Relaxed structures from a DFT study of interstitial H near the interface of HfO2/SiO2 on Si(001)

They can include metastable forms and reference structures, such as a clean host or a free molecule. Learned potentials proposed many of the starting structures, and made any amorphous part.

A periodic cell (H5Hf33O130Si122, charge -1), relaxed in r2SCAN:
290
Lattice="10.8885 0 0 0 10.8885 0 1.0762 -0.3654 37.9438" pbc="T T T"
O 2.829 2.752 0.175
Si 4.049 3.836 0.25
O 8.295 8.088 0.198
Si 9.439 9.243 0.238
Si 1.575 1.74 0.381
Si 2.019 7.047 0.366
Si 4.11 9.402 0.392
Si 7.491 1.846 0.491
Si 7.184 6.938 0.484
Si 9.193 3.595 0.569
Si 0.236 8.14 1.519
Si 8.457 0.038 1.635
Si 2.825 0.062 1.585
Si 5.68 2.789 1.651
Si 3.048 5.455 1.695
Si 5.624 8.19 1.721
Si 0.09 2.763 1.832
Si 8.311 5.377 1.793
Si 4.269 1.382 2.956
Si 1.562 4.157 3.04
Si 9.783 6.796 2.983
Si 1.526 9.535 2.968
Si 7.033 9.582 3.003
Si 4.336 6.806 3.115
Si 9.757 1.289 3.15
Si 6.921 4.109 3.156
Si 8.4 8.178 4.342
Si 5.626 0.024 4.357
Si 2.925 2.742 4.355
Si 8.342 2.701 4.422
Si 0.216 5.486 4.418
Si 2.903 8.193 4.366
Si 5.643 5.478 4.525
Si 0.242 10.841 4.457
Si 4.282 9.543 5.742
Si 1.596 1.374 5.761
Si 6.974 1.359 5.765
Si 4.247 4.084 5.785
Si 9.731 4.089 5.754
Si 1.563 6.845 5.765
Si 7.057 6.848 5.788
Si 9.731 9.503 5.775
Si 2.944 0.02 7.136
Si 8.357 -0.003 7.099
Si 0.21 2.728 7.116
Si 5.632 2.73 7.122
Si 2.906 5.474 7.121
Si 8.39 5.452 7.142
Si 5.657 8.195 7.124
Si 11.088 8.161 7.146
Si 4.307 1.381 8.508
Si 9.712 1.362 8.463
Si 1.557 4.116 8.479
Si 6.996 4.085 8.482
Si 4.291 6.811 8.48
Si 9.74 6.809 8.523
Si 1.566 9.53 8.483
Si 7.023 9.549 8.494
Si 11.053 -0.02 9.819
Si 8.343 2.71 9.84
Si 2.95 2.785 9.827
Si 2.946 8.182 9.846
Si 5.687 0.028 9.859
Si 5.645 5.447 9.851
Si 11.093 5.444 9.875
Si 8.363 8.177 9.869
Si 1.558 1.381 11.067
Si 9.679 4.085 11.19
Si 1.581 6.822 11.211
Si 6.985 6.816 11.218
Si 4.348 9.538 11.192
Si 7.022 1.362 11.279
Si 4.313 4.106 11.265
Si 9.702 9.537 11.259
Si 2.962 0.087 12.4
Si 11.057 2.657 12.43
Si 2.961 5.516 12.601
Si 8.335 5.46 12.575
Si 5.676 8.183 12.628
Si 11.106 8.175 12.576
Si 8.325 -0.037 12.69
Si 5.673 2.731 12.655
Si 1.526 4.042 13.71
Si 1.665 9.608 13.748
Si 4.275 1.314 13.931
Si 9.781 1.325 13.927
Si 9.729 6.816 13.932
Si 7.009 4.12 14.033
Si 4.25 6.92 14.048
Si 6.999 9.483 14.154
Si 2.62 2.52 15.07
Si 10.934 5.183 15.074
Si 0.554 0.185 15.168
Si 8.724 2.965 15.194
Si 3.276 8.776 15.225
Si 5.091 10.403 15.241
Si 5.846 5.767 15.316
Si 8.239 7.848 15.463
O 1.563 1.393 15.614
O 9.841 4.083 15.68
O 7.056 6.767 15.77
H 0.836 5.809 16.157
O 3.049 3.335 16.41
O 8.179 2.185 16.524
H 5.365 -0.053 16.642
O 11.196 10.252 16.57
O 5.105 5.415 16.725
O 2.489 8.659 16.693
O 8.91 8.104 16.95
Si 1.283 9.369 17.544
O 6.471 3.555 17.882
Si 7.855 2.723 18.018
Si 2.585 3.388 17.961
O 10.024 5.921 17.99
O 1.062 3.987 18.079
Si 5.311 4.655 18.129
Si 9.783 7.512 18.197
O 11.225 8.248 18.226
O 9.219 3.48 18.504
O 2.671 1.904 18.571
O 3.823 4.216 18.639
Si 10.495 4.505 18.654
O 1.961 10.27 18.703
O 7.437 1.514 18.98
O 5.951 5.579 19.294
Si 2.066 0.771 19.538
O 9.004 7.759 19.625
O 0.564 1.288 19.901
O 6.66 10.084 19.997
O 10.725 4.76 20.221
Si 7.527 0.558 20.27
O 9.125 0.277 20.443
Si 6.396 5.204 20.812
O 2.935 0.596 20.882
Si 10.386 1.05 21.069
O 7.838 4.54 21.073
Si 9.204 8.012 21.223
Hf 5.996 8.818 21.34
O 5.288 4.176 21.438
O 6.4 6.682 21.502
O 10.382 8.967 21.574
O 7.074 1.225 21.659
O 3.252 5.772 21.66
Hf 9.724 4.481 21.84
O 4.138 8.243 21.832
O 10.034 2.438 21.904
O 9.326 6.598 22.069
O 7.871 8.595 22.059
O 2.863 3.153 22.171
Si 3.892 4.384 22.195
O 1.548 7.705 22.158
O 11.03 0.292 22.349
Si 3.017 7.204 22.363
O 5.375 10.304 22.591
Hf 3.163 1.047 22.801
O 11.303 4.827 23.146
Hf 0.694 9.247 23.132
Hf 7.597 6.666 23.337
O 2.586 9.966 23.289
Hf 6.582 0.864 23.554
O 4.911 1.98 23.598
O 1.596 1.821 23.732
O 3.842 4.627 23.848
O 6.479 5.038 23.8
O 8.87 4.884 23.944
Hf 10.441 1.547 23.981
O 8.415 1.993 24.005
O 3.362 7.239 24.036
O 5.886 7.651 24.014
Hf 1.853 3.838 24.181
Hf 4.434 9.224 24.151
Hf 10.442 6.047 24.74
O 11.474 7.843 24.667
O 10.647 10.607 24.742
O 8.748 7.472 24.787
O 6.231 10.161 24.9
Hf 7.505 3.625 25
Hf 5.049 5.947 24.973
O 3.726 0.344 25.059
O 11.012 3.087 25.261
O 1.395 5.495 25.464
O 6.591 1.687 25.551
Hf 4.553 2.21 25.743
O 2.728 3.019 25.899
O 5.595 4.03 25.9
Hf 2.166 7.327 26.023
O 3.726 8.785 26.046
O 6.712 6.288 26.3
O 3.773 6.038 26.497
O 8.612 9.78 26.527
O 9.81 6.012 26.609
Hf 6.823 -0.24 26.773
O 1.468 0.782 26.844
Hf 8.312 7.598 26.792
Hf 10.529 10.429 26.808
O 8.009 3.775 26.882
O 1.291 9.128 26.883
Hf 3.025 10.479 26.934
O 9.932 1.464 27.019
Hf 0.947 2.719 27.175
O 4.71 0.878 27.348
O 6.51 8.817 27.557
Hf 6.52 4.924 27.874
O 9.98 7.955 28.033
O 1.966 6.916 28.075
O 7.281 1.146 28.186
O 10.397 3.928 28.19
O 2.248 3.8 28.317
Hf 8.886 2.507 28.374
O 4.919 3.659 28.401
Hf 3.39 5.473 28.493
O 8.031 6.184 28.527
Hf 9.963 5.859 28.765
O 5.237 6.388 28.831
O 2.777 9.742 28.894
O 10.621 10.347 28.876
Hf 0.838 8.525 28.997
Hf 5.613 1.894 29.206
O 0.924 1.874 29.332
O 7.311 3.497 29.379
Hf 5.773 8.325 29.392
O 5.439 10.496 29.652
O 3.734 1.514 29.864
O 11.094 6.928 30.109
Hf 2.358 2.965 30.201
O 9.29 1.905 30.253
O 2.953 5.104 30.375
O 7.377 8.149 30.367
Hf 3.649 10.391 30.54
Hf 10.879 0.498 30.616
O 9.553 4.696 30.725
O 4.427 8.489 30.891
O 11.76 9.363 30.897
O 5.838 2.539 31.201
Hf 7.936 3.278 31.389
O 1.92 0.868 31.588
O 1.064 3.711 31.62
Si 7.712 8.401 31.933
Si 10.583 4.509 31.954
O 3.495 3.361 32.078
O 7.078 4.957 32.06
O 2.406 7.209 32.247
O 9.173 7.833 32.192
Hf 11.161 7.854 32.151
O 7.472 9.959 32.228
O 9.845 0.122 32.291
Si 4.834 2.573 32.501
Hf 2.533 5.178 32.463
O 7.787 1.729 32.55
O 11.245 5.809 32.637
O 3.159 9.82 32.675
O 4.252 1.061 32.756
O 6.508 7.599 32.775
Si 8.349 0.268 32.937
O 4.726 5.95 32.924
Si 2.725 0.467 32.975
O 9.777 3.573 33.028
Hf 4.058 7.959 32.961
Si 6.372 5.941 33.096
O 5.454 3.228 33.841
O 11.177 8.666 33.946
O 1.936 0.78 34.306
O 2.508 5.232 34.407
O 7.982 0.123 34.5
O 7.15 5.805 34.516
Si 10.101 3.285 34.689
O 3.436 7.646 34.825
O 11.72 3.063 34.969
O 9.435 1.949 35.173
O 9.298 7.29 35.237
O 3.49 2.568 35.304
H 7.459 2.924 35.277
O 9.507 4.674 35.305
Si 1.992 1.991 35.409
Si 5.13 2.666 35.38
Si 2.487 6.459 35.444
Si 10.746 8.05 35.366
Si 7.735 1.464 35.469
Si 8.464 5.914 35.477
O 5.933 1.29 35.567
O 11.857 6.941 35.747
O 5.448 3.738 36.602
O 10.767 9.157 36.584
O 1.852 1.295 36.877
O 2.918 5.884 36.904
O 8.018 0.962 37.015
O 7.849 5.927 36.986
H 5.842 9.601 37.131
H 10.802 3.688 37.213
O 4.087 7.907 37.885

A periodic cell (H5Hf33O130Si122, charge -1), relaxed in r2SCAN:
290
Lattice="10.8885 0 0 0 10.8885 0 1.0762 -0.3654 37.9438" pbc="T T T"
O 2.876 2.731 0.191
Si 9.436 9.234 0.237
Si 4.053 3.861 0.294
Si 2.034 7.053 0.344
O 8.304 8.081 0.302
Si 1.626 1.715 0.43
Si 4.14 9.387 0.433
Si 7.179 6.928 0.495
Si 7.536 1.785 0.557
Si 9.208 3.564 0.596
Si 0.255 8.139 1.509
Si 2.855 0.042 1.629
Si 5.699 2.773 1.645
Si 8.498 0.004 1.707
Si 3.039 5.468 1.715
Si 8.324 5.364 1.795
Si 5.644 8.175 1.763
Si 0.116 2.744 1.854
Si 4.298 1.376 2.979
Si 9.804 6.783 2.98
Si 1.539 9.513 2.987
Si 7.046 9.564 3.047
Si 1.574 4.152 3.062
Si 4.344 6.797 3.14
Si 9.794 1.277 3.192
Si 6.95 4.085 3.16
Si 5.647 0.019 4.388
Si 2.945 2.736 4.371
Si 8.364 2.689 4.445
Si 0.227 5.483 4.434
Si 2.915 8.18 4.393
Si 8.423 8.155 4.359
Si 5.66 5.453 4.529
Si 0.271 10.821 4.488
Si 1.62 1.364 5.781
Si 6.995 1.352 5.791
Si 4.265 4.073 5.804
Si 9.747 4.083 5.772
Si 1.576 6.834 5.787
Si 7.072 6.828 5.797
Si 4.295 9.536 5.763
Si 9.747 9.485 5.794
Si 8.376 -0.016 7.118
Si 0.227 2.719 7.13
Si 5.648 2.722 7.142
Si 2.923 5.464 7.138
Si 5.674 8.182 7.135
Si 2.962 0.012 7.16
Si 8.404 5.441 7.161
Si 0.214 8.149 7.168
Si 4.324 1.373 8.528
Si 9.729 1.353 8.478
Si 1.573 4.106 8.495
Si 7.01 4.077 8.501
Si 4.306 6.803 8.495
Si 9.752 6.799 8.541
Si 1.58 9.522 8.501
Si 7.037 9.537 8.508
Si 11.067 -0.027 9.835
Si 2.964 2.777 9.843
Si 5.703 0.018 9.873
Si 8.358 2.7 9.855
Si 5.659 5.44 9.867
Si 11.107 5.435 9.889
Si 2.961 8.175 9.86
Si 8.376 8.169 9.885
Si 1.571 1.374 11.083
Si 9.691 4.078 11.203
Si 1.593 6.815 11.223
Si 6.997 6.81 11.233
Si 4.361 9.532 11.205
Si 7.035 1.353 11.293
Si 4.326 4.1 11.28
Si 9.715 9.531 11.274
Si 2.975 0.081 12.415
Si 11.068 2.65 12.442
Si 2.972 5.511 12.614
Si 8.347 5.455 12.586
Si 5.686 8.179 12.64
Si 11.119 8.168 12.588
Si 8.337 -0.044 12.704
Si 5.686 2.723 12.668
Si 1.535 4.037 13.72
Si 1.674 9.604 13.761
Si 4.287 1.309 13.947
Si 9.791 1.321 13.938
Si 9.74 6.81 13.944
Si 7.018 4.117 14.043
Si 4.258 6.919 14.057
Si 7.007 9.479 14.165
Si 2.628 2.516 15.08
Si 10.946 5.179 15.086
Si 0.562 0.182 15.178
Si 8.734 2.964 15.201
Si 3.283 8.772 15.24
Si 5.852 5.766 15.322
Si 5.101 10.397 15.257
Si 8.245 7.843 15.469
O 1.574 1.387 15.625
O 9.853 4.079 15.691
O 7.066 6.761 15.781
H 0.85 5.805 16.167
O 3.052 3.337 16.417
O 8.182 2.187 16.529
O 11.2 10.247 16.58
H 5.378 -0.06 16.658
O 5.097 5.423 16.727
O 2.494 8.656 16.708
O 8.916 8.108 16.953
Si 1.286 9.366 17.556
O 6.476 3.574 17.877
Si 7.853 2.732 18.018
Si 2.586 3.389 17.967
O 10.025 5.922 17.987
O 1.063 3.987 18.089
Si 5.308 4.664 18.13
Si 9.784 7.512 18.201
O 11.226 8.247 18.238
O 9.219 3.483 18.512
O 2.675 1.904 18.573
O 3.823 4.218 18.645
Si 10.495 4.509 18.658
O 1.96 10.271 18.714
O 7.421 1.527 18.977
O 5.941 5.59 19.295
Si 2.064 0.775 19.543
O 8.994 7.756 19.623
O 11.451 1.3 19.899
O 6.658 10.092 19.983
O 10.718 4.772 20.224
Si 7.522 0.566 20.26
O 9.122 0.289 20.424
Si 6.381 5.215 20.814
O 2.929 0.604 20.888
Si 10.378 1.062 21.06
O 7.824 4.552 21.075
Si 9.19 8.018 21.219
Hf 5.988 8.831 21.326
O 5.274 4.185 21.439
O 6.382 6.692 21.504
O 10.366 8.979 21.563
O 7.075 1.231 21.651
O 3.242 5.784 21.656
Hf 9.709 4.492 21.839
O 4.132 8.257 21.847
O 10.02 2.448 21.896
O 9.312 6.609 22.072
O 1.537 7.722 22.14
O 7.857 8.604 22.052
O 2.843 3.168 22.171
Si 3.878 4.394 22.195
O 11.016 0.304 22.343
Si 3.003 7.215 22.358
O 5.37 10.316 22.573
Hf 3.143 1.064 22.807
O 11.284 4.844 23.145
Hf 0.677 9.257 23.12
Hf 7.579 6.675 23.337
O 2.566 9.977 23.283
Hf 6.567 0.885 23.542
O 4.9 2.002 23.582
O 1.571 1.84 23.729
O 3.826 4.638 23.849
O 6.464 5.046 23.805
O 8.852 4.898 23.945
Hf 10.42 1.562 23.973
O 8.396 2.018 24.002
O 3.342 7.245 24.03
O 5.872 7.659 24.021
Hf 4.423 9.231 24.126
Hf 1.833 3.855 24.179
O 11.451 7.849 24.647
Hf 10.419 6.057 24.743
O 10.606 10.62 24.731
O 8.725 7.487 24.789
O 6.208 10.185 24.882
O 3.703 0.375 25.026
Hf 7.491 3.641 25.014
Hf 5.035 5.958 24.976
O 10.986 3.106 25.258
O 6.573 1.704 25.546
O 1.372 5.509 25.467
Hf 4.534 2.234 25.728
O 2.707 3.034 25.893
O 5.576 4.044 25.91
Hf 2.147 7.35 26.005
O 3.698 8.811 26.017
O 6.7 6.289 26.305
O 3.752 6.061 26.489
O 8.571 9.799 26.535
O 9.776 6.017 26.61
Hf 6.782 -0.211 26.761
O 1.427 0.806 26.813
Hf 8.282 7.619 26.788
O 1.258 9.148 26.847
Hf 10.493 10.445 26.798
O 7.987 3.78 26.902
Hf 2.987 10.509 26.888
O 9.902 1.482 27.028
Hf 0.921 2.741 27.168
O 4.677 0.904 27.329
O 6.429 8.834 27.498
Hf 6.507 4.937 27.893
O 9.961 7.976 28.004
O 1.96 6.954 28.061
O 7.253 1.165 28.188
O 10.375 3.938 28.204
O 2.232 3.827 28.3
Hf 8.865 2.515 28.398
O 4.907 3.68 28.427
Hf 3.374 5.506 28.483
O 8.006 6.21 28.546
Hf 9.936 5.874 28.757
O 5.228 6.402 28.826
O 2.716 9.796 28.836
O 10.605 10.365 28.867
Hf 11.705 8.539 28.977
Hf 5.598 1.912 29.219
O 0.924 1.891 29.326
Hf 5.74 8.367 29.347
O 7.302 3.51 29.412
O 5.391 10.522 29.625
O 3.723 1.549 29.879
O 11.064 6.945 30.082
Hf 2.351 3.007 30.191
O 7.422 8.374 30.216
O 9.275 1.895 30.275
O 2.911 5.136 30.357
Hf 3.584 10.399 30.487
Hf 10.896 0.511 30.591
O 9.529 4.681 30.749
O 4.315 8.49 30.775
O 0.886 9.382 30.881
O 5.856 2.537 31.235
Hf 7.928 3.285 31.436
O 1.938 0.895 31.603
O 1.059 3.721 31.627
Si 7.68 8.465 31.814
Si 10.577 4.516 31.966
O 3.5 3.408 32.052
O 7.075 4.951 32.126
O 9.113 7.846 32.093
Hf 11.107 7.878 32.147
O 2.359 7.251 32.223
O 9.878 0.105 32.271
O 7.45 9.996 32.259
Hf 2.519 5.227 32.45
Si 4.83 2.638 32.511
O 6.386 7.643 32.469
O 7.815 1.731 32.645
O 11.232 5.837 32.604
O 3.227 9.868 32.63
O 4.674 5.975 32.847
Si 8.401 0.258 32.918
O 4.274 1.144 32.855
Hf 4.036 7.976 32.895
Si 2.769 0.496 32.974
Si 6.333 6.038 33.045
O 9.803 3.581 33.07
O 5.439 3.356 33.835
O 11.045 8.614 33.951
O 2 0.717 34.336
O 2.457 5.226 34.402
O 8.239 0.026 34.528
O 7.03 6.259 34.456
Si 10.125 3.427 34.745
O 3.421 7.646 34.759
O 11.666 2.868 35.034
O 9.058 2.346 35.259
O 3.583 2.474 35.346
H 7.699 4.342 35.335
O 9.88 4.887 35.324
O 9.2 7.21 35.311
Si 2.05 1.914 35.447
Si 5.193 2.831 35.374
Si 2.459 6.484 35.42
Si 10.614 7.969 35.381
Si 7.915 1.237 35.55
O 6.324 1.657 35.507
Si 8.323 5.712 35.464
O 11.861 6.998 35.762
O 5.42 3.824 36.646
O 10.678 9.133 36.579
O 1.924 1.229 36.916
O 2.937 5.91 36.873
O 7.788 5.946 37.039
O 8.18 0.755 37.066
H 10.8 3.617 37.224
H 5.88 9.608 37.184
O 4.119 7.909 37.89

A periodic cell (H5Hf33O130Si122, charge -1), relaxed in r2SCAN:
290
Lattice="10.8885 0 0 0 10.8885 0 1.0762 -0.3654 37.9438" pbc="T T T"
O 8.324 8.087 0.217
O 2.862 2.694 0.323
Si 9.474 9.237 0.284
Si 1.587 1.711 0.409
Si 2.014 6.972 0.382
Si 4.091 9.341 0.436
Si 4.06 3.787 0.485
Si 7.198 6.939 0.465
Si 7.489 1.768 0.573
Si 9.162 3.537 0.616
Si 2.804 0.004 1.621
Si 0.245 8.086 1.552
Si 8.468 -0.017 1.718
Si 5.627 8.144 1.745
Si 5.69 2.693 1.775
Si 8.282 5.345 1.795
Si 3.002 5.418 1.807
Si 0.076 2.712 1.859
Si 4.251 1.296 3.028
Si 9.765 6.746 3.004
Si 1.521 9.481 3.012
Si 1.52 4.107 3.107
Si 7.022 9.527 3.053
Si 9.762 1.255 3.209
Si 6.938 4.066 3.207
Si 4.329 6.78 3.163
Si 5.615 -0.041 4.419
Si 2.908 2.689 4.399
Si 8.392 8.124 4.378
Si 2.905 8.161 4.419
Si 8.353 2.67 4.48
Si 0.18 5.442 4.468
Si 0.242 10.793 4.501
Si 5.634 5.433 4.559
Si 1.589 1.326 5.81
Si 6.967 1.319 5.799
Si 4.236 4.039 5.816
Si 9.722 4.051 5.82
Si 1.552 6.802 5.795
Si 7.048 6.799 5.827
Si 4.274 9.495 5.808
Si 9.722 9.457 5.807
Si 8.351 -0.044 7.131
Si 2.938 -0.019 7.187
Si 0.208 2.686 7.162
Si 5.623 2.69 7.154
Si 2.896 5.431 7.151
Si 8.376 5.413 7.192
Si 5.653 8.145 7.17
Si 11.082 8.12 7.178
Si 4.302 1.346 8.546
Si 9.704 1.32 8.498
Si 6.981 4.043 8.519
Si 1.554 4.077 8.516
Si 4.28 6.764 8.516
Si 1.555 9.489 8.519
Si 7.018 9.51 8.527
Si 9.733 6.772 8.558
Si 11.045 -0.059 9.851
Si 5.683 -0.009 9.888
Si 8.334 2.67 9.87
Si 2.947 2.75 9.862
Si 5.634 5.405 9.887
Si 11.088 5.407 9.905
Si 2.939 8.142 9.875
Si 8.359 8.143 9.901
Si 1.552 1.344 11.094
Si 9.671 4.048 11.213
Si 1.574 6.786 11.239
Si 6.978 6.781 11.242
Si 4.341 9.503 11.214
Si 7.016 1.325 11.309
Si 4.307 4.069 11.301
Si 9.696 9.502 11.291
Si 2.958 0.053 12.424
Si 11.05 2.622 12.449
Si 8.329 5.427 12.594
Si 2.954 5.483 12.627
Si 11.102 8.141 12.602
Si 5.669 8.152 12.647
Si 8.32 -0.071 12.718
Si 5.669 2.695 12.684
Si 1.517 4.008 13.727
Si 1.66 9.577 13.771
Si 9.777 1.294 13.947
Si 4.27 1.279 13.956
Si 9.723 6.782 13.951
Si 7.004 4.09 14.052
Si 4.243 6.891 14.064
Si 6.989 9.452 14.174
Si 2.614 2.489 15.084
Si 10.931 5.153 15.092
Si 0.55 0.157 15.186
Si 8.722 2.939 15.206
Si 3.271 8.743 15.245
Si 5.839 5.741 15.326
Si 5.085 10.369 15.267
Si 8.23 7.818 15.472
O 1.559 1.364 15.636
O 9.839 4.053 15.7
O 7.051 6.735 15.789
H 0.839 5.782 16.169
O 3.046 3.319 16.413
O 8.17 2.16 16.532
O 11.188 10.219 16.585
H 5.362 -0.089 16.668
O 5.081 5.396 16.727
O 2.483 8.623 16.711
O 8.906 8.089 16.952
Si 1.276 9.336 17.558
O 6.467 3.552 17.879
Si 7.844 2.709 18.02
Si 2.579 3.368 17.962
O 10.009 5.897 17.98
O 1.054 3.963 18.079
Si 5.298 4.641 18.131
Si 9.774 7.488 18.197
O 11.218 8.216 18.239
O 9.213 3.457 18.512
O 2.669 1.879 18.558
O 3.815 4.194 18.647
Si 10.488 4.486 18.649
O 1.954 10.243 18.711
O 7.41 1.501 18.974
O 5.938 5.575 19.286
Si 2.059 0.753 19.529
O 8.986 7.739 19.618
O 11.448 1.281 19.885
O 6.655 10.067 19.984
O 10.721 4.757 20.212
Si 7.519 0.541 20.255
O 9.12 0.271 20.417
Si 6.389 5.201 20.802
O 2.929 0.584 20.871
Si 10.377 1.046 21.049
O 7.831 4.535 21.058
Si 9.194 8.007 21.211
Hf 5.985 8.808 21.331
O 5.282 4.17 21.425
O 6.395 6.679 21.489
O 7.073 1.21 21.645
O 3.244 5.768 21.642
O 10.374 8.964 21.551
Hf 9.714 4.478 21.827
O 4.122 8.238 21.804
O 10.027 2.434 21.884
O 7.865 8.592 22.05
O 9.319 6.595 22.059
O 1.533 7.695 22.145
O 2.852 3.15 22.151
Si 3.883 4.379 22.175
O 11.019 0.288 22.33
Si 3.006 7.201 22.343
O 5.359 10.301 22.575
Hf 3.152 1.04 22.786
O 11.295 4.833 23.126
Hf 0.682 9.242 23.114
Hf 7.592 6.671 23.325
O 2.573 9.958 23.269
Hf 6.575 0.857 23.534
O 4.903 1.979 23.564
O 1.585 1.822 23.711
O 3.834 4.622 23.828
O 6.472 5.042 23.776
O 8.863 4.887 23.93
Hf 10.432 1.546 23.96
O 8.409 1.99 23.982
O 3.354 7.239 24.017
O 5.875 7.656 23.987
Hf 4.419 9.226 24.134
Hf 1.842 3.84 24.155
Hf 10.436 6.048 24.725
O 11.468 7.845 24.655
O 10.642 10.605 24.719
O 8.748 7.479 24.767
Hf 5.04 5.95 24.947
O 6.223 10.157 24.881
O 3.713 0.343 25.026
Hf 7.495 3.625 24.972
O 11.002 3.097 25.234
O 1.391 5.497 25.447
O 6.58 1.69 25.519
Hf 4.54 2.216 25.69
O 2.718 3.022 25.873
O 5.588 4.033 25.872
Hf 2.16 7.331 26.009
O 3.721 8.792 26.033
O 6.708 6.302 26.27
O 3.772 6.046 26.478
O 8.608 9.79 26.498
O 9.803 6.02 26.595
Hf 6.816 -0.241 26.748
O 1.463 0.792 26.822
O 8.006 3.792 26.847
Hf 8.311 7.612 26.769
Hf 10.526 10.437 26.783
O 1.289 9.137 26.865
Hf 3.014 10.483 26.926
O 9.928 1.474 26.984
Hf 0.94 2.732 27.144
O 4.706 0.888 27.3
O 6.522 8.818 27.548
Hf 6.519 4.949 27.846
O 9.978 7.967 28.007
O 7.28 1.161 28.138
O 1.964 6.927 28.059
O 10.388 3.943 28.17
Hf 8.884 2.521 28.34
O 2.235 3.818 28.286
O 4.906 3.701 28.368
Hf 3.395 5.483 28.474
O 8.02 6.218 28.513
Hf 9.952 5.875 28.748
O 5.238 6.413 28.823
O 10.611 10.356 28.847
O 2.763 9.768 28.89
Hf 0.831 8.534 28.982
Hf 5.592 1.907 29.11
O 0.893 1.889 29.299
O 7.316 3.53 29.323
Hf 5.798 8.341 29.391
O 5.439 10.503 29.594
O 3.709 1.527 29.783
O 11.074 6.941 30.093
O 9.261 1.903 30.224
Hf 2.337 2.974 30.163
O 2.943 5.109 30.351
O 7.402 8.235 30.388
Hf 3.675 10.421 30.529
Hf 10.867 0.509 30.576
O 9.539 4.685 30.722
O 4.45 8.529 30.894
O 11.723 9.371 30.878
O 5.86 2.48 31.075
Hf 7.897 3.285 31.341
O 1.883 0.872 31.558
O 1.061 3.722 31.608
Si 10.585 4.53 31.943
O 3.486 3.313 32.007
O 7.058 4.977 31.994
Si 7.712 8.431 31.968
O 2.411 7.205 32.219
O 9.174 7.864 32.229
Hf 11.167 7.882 32.159
O 9.862 0.139 32.281
O 7.463 9.978 32.341
Si 4.84 2.501 32.365
Hf 2.563 5.171 32.438
O 4.262 0.963 32.528
O 7.818 1.757 32.552
O 11.247 5.839 32.599
O 3.083 9.8 32.691
O 6.487 7.612 32.76
Si 8.386 0.307 32.932
Si 2.719 0.473 32.925
O 4.721 5.955 32.876
Hf 4.045 7.965 32.949
O 9.809 3.627 33.071
Si 6.377 5.943 33.066
O 5.532 3.113 33.619
O 11.23 8.751 33.943
O 2.096 0.942 34.289
O 2.421 5.247 34.383
O 7.3 5.855 34.415
O 8.179 0.198 34.547
Si 10.112 3.501 34.724
O 3.457 7.616 34.82
O 11.652 3.014 35.049
H 5.134 4.771 35.031
O 9.297 7.509 35.248
O 9.015 2.509 35.306
Si 5.225 3.325 35.337
O 9.724 4.969 35.275
Si 2.13 2.127 35.428
O 3.602 2.77 35.366
Si 8.544 6.086 35.439
Si 2.473 6.458 35.444
Si 10.793 8.169 35.378
Si 7.832 1.421 35.57
O 6.351 2.027 35.555
O 11.87 7.025 35.752
O 10.823 9.229 36.642
O 1.957 1.353 36.858
O 2.872 5.85 36.903
O 7.891 6.007 36.927
O 5.541 3.844 36.956
O 8.129 0.826 37.053
H 10.745 3.59 37.238
H 5.813 9.551 37.17
O 4.097 7.826 37.914
